First-principles data

Task: estimate the TASK result for trigonal yttrium oxyselenide (Y2O2Se) (space group #164).
Answer: calculated Eg^dir − Eg (TASK) 0.53 eV

Q: What does TASK give for Sr2InF7 (space group P21/c)?
A: The calculated Eg^dir − Eg (TASK) is 0.01 eV.

Q: What does TASK give for beta-germanium disulfide (space group #14)?
A: The calculated Eg^dir − Eg (TASK) is 0.00 eV.

Q: What does TASK give for tetragonal Sr3GeO5 (space group #108)?
A: The calculated Eg^dir − Eg (TASK) is 0.00 eV.

Task: estimate the TASK result for rhombohedral SrIn2As2 (space group #166).
Answer: calculated Eg^dir − Eg (TASK) 0.00 eV

Task: estimate the TASK result for trigonal strontium magnesium niobate (Sr3MgNb2O9) (space group #164).
Answer: calculated Eg^dir − Eg (TASK) 0.23 eV

Q: What does TASK give for orthorhombic Ba2ZnAs2 (space group #72)?
A: The calculated Eg^dir − Eg (TASK) is 0.15 eV.

Task: estimate the TASK result for tetragonal Na2CdSiO4 (space group #121).
Answer: calculated Eg^dir − Eg (TASK) 0.74 eV

Q: What does TASK give for tetragonal ZnGa2SiAs4 (space group #121)?
A: The calculated Eg^dir − Eg (TASK) is 0.12 eV.

Task: estimate the TASK result for tetragonal Sr3Ga2O6 (space group #139).
Answer: calculated Eg^dir − Eg (TASK) 0.80 eV

Q: What does TASK give for cubic Zn4OSe3 (space group #215)?
A: The calculated Eg^dir − Eg (TASK) is 0.00 eV.

Task: estimate the TASK result for orthorhombic Hg2BeTe3 (space group #36).
Answer: calculated Eg^dir − Eg (TASK) 0.00 eV

Q: What does TASK give for stannite-type Cu2ZnSiTe4?
A: The calculated Eg^dir − Eg (TASK) is 0.12 eV.

Task: estimate the TASK result for PbCl2-type barium bromide chloride (space group #62).
Answer: calculated Eg^dir − Eg (TASK) 0.00 eV

Q: What does TASK give for HfSnO4 (space group Cmmm)?
A: The calculated Eg^dir − Eg (TASK) is 0.00 eV.

Task: estimate the TASK result for rhombohedral ZnInPSe (space group #160).
Answer: calculated Eg^dir − Eg (TASK) 0.00 eV

Task: estimate the TASK result for monoclinic CuCdAlS3 (space group #8).
Answer: calculated Eg^dir − Eg (TASK) 0.01 eV

Q: What does TASK give for rhombohedral aluminum monoselenide (AlSe) (space group #160)?
A: The calculated Eg^dir − Eg (TASK) is 1.32 eV.

Q: What does TASK give for monoclinic Al5Sb3Te3 (space group #8)?
A: The calculated Eg^dir − Eg (TASK) is 0.05 eV.

Task: estimate the TASK result for 2H-tin disulfide (space group #164).
Answer: calculated Eg^dir − Eg (TASK) 0.48 eV

Q: What does TASK give for orthorhombic Ba2GeSe2S2 (space group #40)?
A: The calculated Eg^dir − Eg (TASK) is 0.15 eV.

Task: estimate the TASK result for Rb3V5O14 (space group P31m).
Answer: calculated Eg^dir − Eg (TASK) 0.06 eV

Q: What does TASK give for Ba4Nb2O9 (space group P63/m)?
A: The calculated Eg^dir − Eg (TASK) is 0.00 eV.

Q: What does TASK give for tetragonal Ga2TeS2 (space group #109)?
A: The calculated Eg^dir − Eg (TASK) is 0.14 eV.

Q: What does TASK give for monoclinic AgZn2O(BO3) (space group #14)?
A: The calculated Eg^dir − Eg (TASK) is 0.01 eV.

Task: estimate the TASK result for tetragonal BeHgGe2P4 (space group #82).
Answer: calculated Eg^dir − Eg (TASK) 0.30 eV

Q: What does TASK give for cubic In4GeSe4 (space group #205)?
A: The calculated Eg^dir − Eg (TASK) is 0.00 eV.

Q: What does TASK give for monoclinic dicalcium uranate (Ca2UO5) (space group #14)?
A: The calculated Eg^dir − Eg (TASK) is 0.03 eV.

Task: estimate the TASK result for orthorhombic GaSCl (space group #29).
Answer: calculated Eg^dir − Eg (TASK) 0.00 eV

Task: estimate the TASK result for trigonal calcium magnesium nitride (CaMg2N2) (space group #164).
Answer: calculated Eg^dir − Eg (TASK) 0.14 eV

Q: What does TASK give for La2Ce2O7 (space group Fd-3m)?
A: The calculated Eg^dir − Eg (TASK) is 0.00 eV.

Q: What does TASK give for monoclinic Ca2InPN4 (space group #4)?
A: The calculated Eg^dir − Eg (TASK) is 0.01 eV.